Computed values

We ran r²SCAN+rVV10 on Ag single atom on pristine 1T-phase ZrS2 monolayer, free-standing (at the site where it adsorbs) (remark: the spin state depends on the k-mesh) and found that its Hirshfeld moment on Ag is 0.01 Bohr magnetons and its spin moment of the whole cell (N↑ − N↓) is 1 Bohr magnetons.